Q: What does r2SCAN on HSE06 geometries give for V(Al)-Hf(Al) in sapphire (Al2O3) (charge -1, spin 1/2, about C1 symmetry, nucleus: Al with 6 O at 1.85 to 1.94 Å, 1.89 Å from the atom with the most spin) (remark: the isotropic part lacks core polarization)?
A: The ²⁷Al isotropic hyperfine coupling constant is -18.8 MHz and the ²⁷Al anisotropic hyperfine constant b (A∥ = a + 2b) is 0.88 MHz.

Q: What does HSE06 hybrid DFT give for V(N)-S(N) in AlN (charge +1, spin 1/2, about C1 symmetry, nucleus: Al with 3 N at 1.88 to 1.90 Å, 2.67 Å from the atom with the most spin) (remark: the isotropic part lacks core polarization)?
A: The ²⁷Al isotropic hyperfine coupling constant is 119 MHz and the ²⁷Al anisotropic hyperfine constant b (A∥ = a + 2b) is 15.0 MHz.